DFT results

Crystal	Space group	Functional	V/N [Å^3/atom]
tetragonal O13Sr5Ti5	P4/m	DFT (r2SCAN)	13
orthorhombic Cu4La3	Cmcm	DFT (r2SCAN)	22